Within SevenNet-0 (machine-learned potential), Ti<sub>6</sub>Al<sub>2</sub>O (space group P-3m1) (remark: doubtful: the cell is unstable against strain in DFT) is found to have a polycrystalline shear modulus in the Voigt-Reuss-Hill approximation of 39.74 GPa, a VRH-averaged elastic modulus E of 108.5 GPa, a single-crystal elastic constant C11 of 187.7 GPa, a single-crystal elastic constant C12 of 108.1 GPa, a single-crystal elastic constant C13 of 100.5 GPa and a single-crystal elastic constant C33 of 211.7 GPa.

Zn substituting for In (site 8 of 8) in Mg2In4Ga (space group P1) (1 in 16) was studied in r2SCAN+rVV10 (remark: doubtful: it includes the strain energy of another functional's geometry), where its substitution energy E<sub>sub</sub> equals 0.28 eV.

Within r2SCAN+SOC, LaPd<sub>2</sub>ZnHg (space group F222) (remark: doubtful: it includes the strain energy of another functional's geometry) is found to have a mixing energy relative to LaPd<sub>2</sub>Zn<sub>2</sub> and LaPd<sub>2</sub>Hg<sub>2</sub> in the I4/mmm structure of 17.16 meV per atom.

A substitutional Ag impurity at the Cu site (Ag<sub>Cu</sub>) in YbCuSb (space group P6<sub>3</sub>/mmc) (1/8 substitution) was studied in BEEF-vdW (remark: doubtful: it includes the strain energy of another functional's geometry), where its substitution energy E<sub>sub</sub> equals 0.17 eV.

Within HSE06, chalcopyrite CuInSe<sub>2</sub> (space group I-42d) is found to have a calculated largest spacing between adjacent energy levels near the Fermi level of 0.779 eV and a calculated gap between the highest occupied and lowest unoccupied levels of 0.779 eV. Measurements on it find a band gap of 1.05 eV (chalcopyrite).

Within r2SCAN+rVV10, the (110) surface of Mg2CdN2 (space group I4/mmm) (4.4 Å film) is found to have an ionization potential of 4.35 eV.

Y3Sb2S (space group P-3m1) was studied in LDA, where its DOS near E<sub>F</sub> (about ±0.2 eV) equals 0.301 states/eV per atom.

Within r2SCAN+rVV10, SrTl<sub>2</sub>S<sub>2</sub> (space group R-3m) is found to have a polycrystalline shear modulus in the Voigt-Reuss-Hill approximation of 16.96 GPa, a VRH-averaged elastic modulus E of 42.61 GPa, a single-crystal elastic constant C11 of 62.78 GPa, a single-crystal elastic constant C12 of 19.57 GPa, a single-crystal elastic constant C13 of 21.50 GPa and a single-crystal elastic constant C33 of 29.37 GPa.